Calculated properties

Crystal & Space group & Method & Formation energy [eV/atom] & experimental value \\
\hline
Ti8Si16O47S & P1 & r2SCANh & -3.08 & - \\
W3VC4 & P6_3/mmc & DFT (PBEsol) & -0.23 & - \\
Al14Zn3O24 & I-4m2 & HSE06 hybrid DFT & -2.90 & - \\
Sm3IrIn5 & P-62m & r2SCAN meta-GGA & -0.72 & - \\
BeGa2N2 & Cm & r2SCAN meta-GGA & -0.52 & - \\
Co2Fe & Fmmm & r2SCAN meta-GGA & -0.08 & - \\
Pd2NiTc3 & Pmmn & r2SCAN meta-GGA & -0.07 & - \\
half-Heusler BiNiZr & - & r2SCAN meta-GGA & -0.37 & - \\
VFeO4-II & - & HSE06 hybrid DFT & -2.12 & VFeO4 (P-1): formation enthalpy -277.72 kcal/mol (298 K) \\
Au4NbSb4P7F48 & P1 & HSE06+D3 & -2.30 & - \\
Mo6Ti10N15 & P4/mmm & r2SCAN meta-GGA & -1.35 & - \\
CoZr3CsP2S2 & R-3m & r2SCAN meta-GGA & -1.50 & - \\
Hf2Ta4C5 & P3112 & r2SCAN meta-GGA & -0.86 & - \\
Co2Fe8Ge & C2/m & r2SCAN meta-GGA & -0.07 & - \\
Sn9Te8 & P4/m & r2SCAN+rVV10 & -0.14 & - \\
AlBeZnLiS4 & Pc & r2SCAN meta-GGA & -1.27 & - \\